Simulation summary

compound; case; method; remark; nuclear quadrupole coupling constant C_Q of ¹⁷O [MHz]
InGaZnO4 in a low-density amorphous state at 4.75 g/cm³; "O atom (bonded to 2 In and 1 Ga; 3.99 Å from the defect) at an O vacancy holding one H (charge +1; as H on metal; the missing O was bonded to 1 Ga and 2 Zn; nearest metals Ga at 1.8 Å, Zn at 2.1 Å, Zn at 2.8 Å, In at 3.1 Å and Ga at 3.7 Å)"; HSE06 on r²SCAN geometries; "such values missed their lab check; a learned potential made the glass"; 4.28